Calculated properties

formula & space group & theory & E$_{compound}$ − E$_{competing}$ phases [meV per atom] \\
\hline
(CNCl)(CCl$_{4}$) & No. 9 & r2SCAN+D4 & 186 \\